Computed values

With DFT (LDA), we obtain for AsMo8Si15 in P4mm, no. 99 a bulk modulus of 222 GPa.

Calculations on the (112) surface of Ba8Ag2As2Se3S in P-4m2 with DFT-r2SCAN (remark: perhaps lowered by a distortion) yield a surface energy of 0.6 J/m2.

Calculations on N on S's site in π-GeS in P213 with the study of a defect (r²SCAN+rVV10, against HSE06's band edges, with one trapped carrier's self-interaction removed) yield a defect's formation energy in mid-gap, under the growth that favours it of 1.81 eV.

With DFT-r2SCAN, we obtain for a (120)-oriented LaN2Y surface in Pna21, no. 33 a surface energy of 1.1 J/m2.

With DFT-PBEsol, we obtain for a (0001)-oriented Fe3Ga28N32Zn surface in P3m1, no. 156 a surface energy of 2.1 J/m2.

Calculations on Ag14AuGa6In7O28 in P-1, no. 2 with r²SCANh yield a theoretical band gap with spin-orbit coupling of 1.46 eV, a density of 7.44 g/cm³ and an energy above competing phases of 60 meV/atom.

With DFT-r2SCAN, we obtain for the (113) surface of Ni5Pt3 in P4/mmm a surface energy of 2.0 J/m2.

Calculations on Ge7Ni18Si2 in R3m, no. 160 with DFT-r2SCAN yield a bulk modulus of 149 GPa.

With r²SCAN+rVV10, we obtain for a (11-20)-oriented Ba3Bi3La2 surface in P63/mcm, no. 193 a surface energy of 0.7 J/m2.

With vdW-DF-cx, we obtain for As3Mo4S8 in P-3, no. 147 a volume of 20 Å³/atom.

Calculations on Ca7Mn8O48Si17 in P1, no. 1 with r²SCAN+U yield a shear modulus of 55 GPa and a Young's modulus of 141 GPa.

Calculations on O53Ti25W in C2, no. 5 with r²SCAN+U yield a shear modulus of 62 GPa and a Young's modulus of 167 GPa.

With DFT-r2SCAN, we obtain for a (210)-oriented Cu2Mg3 surface in P4132, no. 213 a surface energy of 1.0 J/m2.

With r²SCAN+rVV10, we obtain for AgFr2Se4V in Fddd, no. 70 a formation energy of -1.0 eV/atom.

Calculations on a (110)-oriented AlBe10Cl3F20 surface in C2, no. 5 with DFT-r2SCAN yield a surface energy of 0.2 J/m2.

Calculations on Ag14O37Sb12 in P1, no. 1 with DFT-HSE06 yield a theoretical band gap of 1.0 eV.

Calculations on Ir2ZnB2 in I4/mmm with DFT-r2SCAN yield a formation energy of -0.4 eV/atom.

Calculations on CoSe4Zn3 in I-42m, no. 121 with DFT-HSE06 yield a theoretical band gap of 2.7 eV.

With r²SCAN+U+rVV10, we obtain for Co5K3O10 in C2221, no. 20 a volume of 12 Å³/atom.

Calculations on a (10-12)-oriented Hf2N3Y surface in P-3m1, no. 164 with DFT-r2SCAN yield a work function of 1.8 eV.

With DFT-r2SCAN, we obtain for Ag4Cd6In7Li3S20 in I-4, no. 82 a bulk modulus of 51 GPa.

With DFT-r2SCAN, we obtain for BBi2Pd3Pt3 in P-62m, no. 189 a density of 14.77 g/cm³, a cohesive energy of 4.56 eV/atom and a states at Fermi level of 0.325 per eV per atom.

Calculations on Au2N2TaTi2 in R-3m, no. 166 with DFT-r2SCAN yield a formation energy of -1.0 eV/atom.

Calculations on a (111)-oriented Ag2Hg2SnZr15 surface in P42/m, no. 84 with r²SCAN+rVV10 yield a surface energy of 2.1 J/m2.